Calculated properties

| formula | space group | case | functional | remark | result |
|---|---|---|---|---|---|
| Sc6As3TeSe2 | C2/m | - | HSE03 | - | computed bandgap 0.00 eV |
| TaMo7 | P4/mmm | - | HSE06 | without LO-TO splitting | maximum zone-center phonon frequency (no LO-TO splitting) 267 cm-1 |
| 2H-niobium disulfide | P63/mmc | under +4.5% shear between [1-100] and [0001] | HSE06+D3(BJ) | - | frequency of the lowest Γ-point optical mode (negative values denote imaginary frequencies) 38.64 cm-1 |
| PdAuSn4 | P4/mmm | - | MS-B86bl | - | mean atomic volume 23.8 Å³ per atom |